Simulation summary

InTl3Cs2I6 (space group C2/m)
functional: r²SCAN+rVV10
calculated least direct gap with spin-orbit coupling: 2.38 eV